Simulation summary

compound & space group & case & experimental value & functional & remark & result \\
\hline
VSnS4 & - & sheet, +1.5% biaxial strain in its plane & - & DFT (LDA) & - & density of states within about 0.2 eV of the Fermi energy 0.522 states/eV per atom; spin polarization near EF 11.38 %; largest local spin magnetic moment μ_spin 0.337 μ_B; energy relative to the unstrained structure 3.559 meV atom⁻¹; average in-plane stress (tensile positive) 1.219 N/m \\
monoclinic BeHg2Zn & P21, monoclinic & - & - & DFT (PBEsol) & - & density of states within about 0.2 eV of the Fermi energy 0.277 states/eV per atom \\
L11 NiCu & R-3m, rhombohedral & -2.4% uniaxial strain along [1-100], other dimensions held & - & rev-vdW-DF2 & - & density of states within about 0.2 eV of the Fermi energy 0.754 states/eV per atom; mean Fermi velocity ⟨vF⟩ 3.856 10⁵ m/s \\
tetragonal Co2PdPtCu4 & P4mm, tetragonal & at 5 GPa & - & DFT (PBEsol) & - & density of states within about 0.2 eV of the Fermi energy 0.735 states/eV per atom; spin polarization near EF -49.25 %; largest local spin magnetic moment μ_spin 1.782 μ_B \\
hexagonal close-packed platinum & - & - & - & MS2 & - & density of states within about 0.2 eV of the Fermi energy 1.663 states/eV per atom; mean Fermi velocity ⟨vF⟩ 4.177 10⁵ m/s; energy relative to fcc 63.82 meV atom⁻¹ \\
orthorhombic SiC3 & Pmm2, orthorhombic & at 2 GPa & - & PBE+D3 & - & density of states within about 0.2 eV of the Fermi energy 0.051 states/eV per atom \\
VSnPtSe6 & P3m1 & +1.5% uniaxial strain along [11-20], other dimensions held & - & DFT (LDA) & - & density of states within about 0.2 eV of the Fermi energy 0.395 states/eV per atom; spin polarization near EF 72.47 %; largest local spin magnetic moment μ_spin 1.568 μ_B \\
trigonal CdSiCSe & P3m1, trigonal & - & - & DFT (LDA) & - & density of states within about 0.2 eV of the Fermi energy 0.319 states/eV per atom; mean Fermi velocity ⟨vF⟩ 3.093 10⁵ m/s \\
tetragonal InBi (indium bismuthide) & P4/nmm, tetragonal & +0.5% biaxial strain in the (001) plane & - & DFT (PBE) & - & density of states within about 0.2 eV of the Fermi energy 0.291 states/eV per atom \\
cubic CoGe (cobalt monogermanide) & Pm-3m, cubic & - & - & DFT (r2SCAN) & - & density of states within about 0.2 eV of the Fermi energy 0.257 states/eV per atom; mean Fermi velocity ⟨vF⟩ 7.661 10⁵ m/s; spin polarization near EF 30.80 %; largest local spin magnetic moment μ_spin 0.979 μ_B \\
rhombohedral Au4Zn & R-3m, rhombohedral & - & - & PBE+D3(BJ) & - & density of states within about 0.2 eV of the Fermi energy 0.299 states/eV per atom \\
trigonal Ge2Si3C3Sn2 & P3m1, trigonal & - & - & DFT (LDA) & - & density of states within about 0.2 eV of the Fermi energy 0.167 states/eV per atom \\
monoclinic Ag2Cu3InSn2 & Pm, monoclinic & at 4.5 GPa & - & WC & - & density of states within about 0.2 eV of the Fermi energy 0.334 states/eV per atom \\
layered lithium nickel oxide & R-3m, rhombohedral & +0.75% biaxial strain in the (0001) plane & - & PW91 & doubtful: the average over energy may be far from the value at the Fermi level itself, and can even change the other way & density of states within about 0.2 eV of the Fermi energy 0.598 states/eV per atom \\
orthorhombic Ta2NbC3 & Immm, orthorhombic & - & - & DFT (r2SCAN) & - & density of states within about 0.2 eV of the Fermi energy 0.302 states/eV per atom \\
trigonal Cu2Al3 & P-3m1, trigonal & - & - & DFT (PBEsol) & - & density of states within about 0.2 eV of the Fermi energy 0.255 states/eV per atom \\
tetragonal PtCoB2 & I-4m2, tetragonal & +1.5% biaxial strain in the (001) plane, other dimensions held & - & DFT (PBE) & - & density of states within about 0.2 eV of the Fermi energy 0.280 states/eV per atom; energy relative to the unstrained structure 6.861 meV atom⁻¹; direction-averaged in-plane stress σip (positive for tension) 7.803 GPa \\
hexagonal HfTaN2 & P-6m2, hexagonal & on the lattice of HfMoN2 & - & DFT (PBEsol) & - & density of states within about 0.2 eV of the Fermi energy 0.430 states/eV per atom; mean Fermi velocity ⟨vF⟩ 3.821 10⁵ m/s \\
monoclinic HgZnGaP2 & P2/m, monoclinic & - & - & DFT (PBE) & - & density of states within about 0.2 eV of the Fermi energy 0.338 states/eV per atom \\
rhombohedral NbSiC2 & R3m, rhombohedral & +5.4% shear strain between [11-20] and [1-100] & - & DFT (PBEsol) & - & density of states within about 0.2 eV of the Fermi energy 0.472 states/eV per atom; mean Fermi velocity ⟨vF⟩ 3.328 10⁵ m/s \\
tetragonal NiAl2 & I4/mmm, tetragonal & - & - & DFT (r2SCAN) & - & density of states within about 0.2 eV of the Fermi energy 0.251 states/eV per atom; mean Fermi velocity ⟨vF⟩ 7.979 10⁵ m/s \\
cubic Ta3VC4 & Pm-3m, cubic & - & - & WC & - & density of states within about 0.2 eV of the Fermi energy 0.425 states/eV per atom \\
MnS & P63/mmc & - & MnS (α, Fm-3m): ordered moment 5 μB (for Mn, low temperature, neutron diffraction) & DFT (PBE) & not the ground state & density of states within about 0.2 eV of the Fermi energy 0.667 states/eV per atom; mean Fermi velocity ⟨vF⟩ 3.459 10⁵ m/s; spin polarization near EF 21.73 %; largest local spin magnetic moment μ_spin 3.792 μ_B \\
rhombohedral TiBiRu2O6 & R3, rhombohedral & +1% biaxial strain in the (11-20) plane & - & DFT (PBEsol) & - & density of states within about 0.2 eV of the Fermi energy 0.511 states/eV per atom; spin polarization near EF -55.07 %; largest local spin magnetic moment μ_spin 0.462 μ_B; energy relative to the unstrained structure 0.422 meV atom⁻¹; direction-averaged in-plane stress σip (positive for tension) 1.040 GPa \\